{"formula": "Re3Se4Cl", "sg": "P-1", "xc": "DFT-HSE06", "theoretical energy gap [eV]": 1.71, "measured": "optical gap = 1.48 eV (indirect, exfoliated multilayer flakes)"}
{"formula": "Rb2CdO2", "sg": "Pbcn", "xc": "DFT-HSE06", "theoretical energy gap [eV]": 2.68}
{"formula": "Ta2NbCl7", "sg": "I4/mmm", "xc": "DD-r²SCANH with spin-orbit coupling", "theoretical energy gap [eV]": 1.64}
{"formula": "titanium nitride fluoride", "sg": "I4_1md", "xc": "r²SCAN+D4", "theoretical energy gap [eV]": 2.02}